Simulation summary

Formula & Symmetry & Method & Result \\
\hline
MgSn3 & Pm-3m & DFT (r2SCAN) & Im ε$_{inter}$ at ħω = 0.5 eV 366; Im ε$_{inter}$ at ħω = 0.75 eV 104; Im ε$_{inter}$ at ħω = 1 eV 72; Im ε$_{inter}$ at ħω = 1.25 eV 64; Im ε$_{inter}$ at ħω = 1.5 eV 35; Im ε$_{inter}$ at ħω = 2 eV 12 \\
Sn$_{5}$Mg$_{3}$ & P4/mmm & DFT (r2SCAN) & Im ε$_{inter}$ at ħω = 0.5 eV 140; Im ε$_{inter}$ at ħω = 0.75 eV 76; Im ε$_{inter}$ at ħω = 1 eV 63; Im ε$_{inter}$ at ħω = 1.25 eV 39; Im ε$_{inter}$ at ħω = 1.5 eV 31; Im ε$_{inter}$ at ħω = 2 eV 19 \\
Sn$_{3}$Ga$_{4}$AgSr$_{2}$ & P-4m2 & DFT (r2SCAN) & Im ε$_{inter}$ at ħω = 0.5 eV 74; Im ε$_{inter}$ at ħω = 0.75 eV 30; Im ε$_{inter}$ at ħω = 1 eV 26; Im ε$_{inter}$ at ħω = 1.25 eV 26; Im ε$_{inter}$ at ħω = 1.5 eV 35; Im ε$_{inter}$ at ħω = 2 eV 22 \\
HfScCa$_{2}$As$_{4}$ & P2/m & DFT (r2SCAN) & Im ε$_{inter}$ at ħω = 3 eV 5.4; Im ε$_{inter}$ at ħω = 5 eV 10 \\
TaNb12Al3 & Pmmm & DFT (r2SCAN) & Im ε$_{inter}$ at ħω = 3 eV 18; Im ε$_{inter}$ at ħω = 5 eV 11 \\
Ag$_{2}$Mg$_{2}$Sr & I4/mmm & DFT (r2SCAN) & Im ε$_{inter}$ at ħω = 3 eV 3.5; Im ε$_{inter}$ at ħω = 5 eV 2.6 \\
NiSmGe & Pnma & DFT (r2SCAN) & Im ε$_{inter}$ at ħω = 3 eV 13; Im ε$_{inter}$ at ħω = 5 eV 9.9 \\
TiV2Rh & F-43m & DFT (r2SCAN) & Im ε$_{inter}$ at ħω = 3 eV 19; Im ε$_{inter}$ at ħω = 5 eV 10 \\